First-principles data

1. In4SnSe4 in I-4, no. 82: r2SCAN+rVV10 enthalpy of formation -0.52 eV atom⁻¹
2. La5Th3Ge6 in R3, no. 146: r²SCAN average volume per atom 28.3 A^3/atom